## ordered Mo0.25W0.75Se0.5Te1.5, nanosheet
PBEsol results
mixing energy relative to isostructural W2SeTe3 and Mo2SeTe3 sheets: 1.310 meV/atom